Q: What does TASK give for W replacing Zn, plus added H, near the interface of an amorphous Al2O3 layer on amorphous InGaZn4O7 (0.0 angstroms inside the Al2O3 (amorphous) from interface 1) (remark: one site in one model; one charge is only metastable; the passivant doesn't stay bonded at the defect; includes a wider rearrangement of the stack; its depth differs with its charge; the same calculation in HSE06 missed its lab check)?
A: The transition level above valence band of amorphous InGaZn4O7 (+2/+1) is 3.30 eV.

Task: estimate the DFT-HSE06 result for a regular O atom (as a self-trapping site) near the interface of amorphous HfO2 on amorphous InGaZn4O7 (at a depth of 3.7 Å in amorphous HfO2 from interface 1, 2-fold coordinated by Hf) (remark: one site in one model; a metastable level; this method missed its lab check).
Answer: transition level above valence band of amorphous InGaZn4O7 (+2/+1) 1.17 eV, transition level below conduction band of amorphous InGaZn4O7 (+2/+1) 1.30 eV, transition level above valence band of amorphous HfO2 (+2/+1) 0.98 eV, transition level below conduction band of amorphous HfO2 (+2/+1) 4.57 eV, transition level above valence band of amorphous InGaZn4O7 (+1/0) 1.10 eV and transition level below conduction band of amorphous InGaZn4O7 (+1/0) 1.37 eV